Calculated properties

Compound	Space group	Case	lab value	Method	Remark	Electron band mass [m₀]
SnPbO₂	No. 36	-	-	PBE+rVV10L	-	0.27
Mg2HfTiO6	Fm-3m	-	-	GGA-PBE	-	0.27
ZrGe2O6	C222	on the lattice of TiGe2O6	-	r2SCAN meta-GGA	-	0.64
Mo₂SSe₃	No. 164	-	-	GFN1-xTB (tight binding)	doubtful: it relaxed to a cell whose proportions differ from the given one's by over 8%	1.03
α-SnS	-	-	electron mass 0.45 m_e (density-of-states, approximate)	revPBE	-	0.19
KBiTe2	R-3m	-	-	WC	-	0.14
ScTeCl	-	two-dimensional crystal, -1% uniaxial strain along a shortest lattice vector	-	r2SCAN meta-GGA	-	0.89
GeSiO₄	No. 4	+3% uniaxial strain along [100], other dimensions held	-	GGA-PBEsol	-	0.57
MgCdZn4O6	Cm	-	-	GGA-PBE	-	0.16
Ga₃In₂N₅	No. 5	-	-	GGA-PBEsol	-	0.06
InAlPAs	R3m	-1.5% biaxial strain in the (0001) plane, other dimensions held	-	AM05	doubtful	0.31
GeSi₄C₅	No. 156	+1% biaxial strain in the (0001) plane	-	GGA-PBEsol	-	0.34
Ga₂Zn₂CdO₆	No. 160	-	-	r2SCAN meta-GGA	-	0.19
Sn2GeSiO8	Pm	-	-	GGA-PBE	-	0.22
wurtzite CdS	No. 186	on the lattice of HgS	unstrained CdS (wurtzite, P63mc): electron mass 0.21 m_e (300 K)	DFT-LDA	-	0.10
Al₂GaB₂As₅	No. 44	-	-	r2SCAN meta-GGA	-	0.35
KO3Cl	Pnma	+6.75% shear strain between [001] and [100]	-	r2SCAN meta-GGA	-	3.62
ZrPbO₃	No. 38	+1.6% biaxial strain in the (010) plane, other dimensions held	-	GGA-PBEsol	-	0.36
CsSi	No. 142	+1.5% biaxial strain in the (100) plane	-	GGA-PBE	-	0.47
BaAg2ZrTe4	Cmm2	-	-	r2SCAN meta-GGA	-	0.60
W₂Se₃S	-	two-dimensional crystal, +1.2% biaxial strain in its plane	-	GFN1-xTB (tight binding)	-	0.43
WMoS₄	No. 187	+1.6% biaxial strain in the (0001) plane, other dimensions held	-	rev-vdW-DF2	-	0.65
CuAlCl4	P2/m	-2.4% uniaxial strain along [100]	-	PBE+D4	-	0.46
4H-SiC	P63mc	-	electron mass 0.36 m_e (4H, conductivity)	GLLB-SC	-	0.36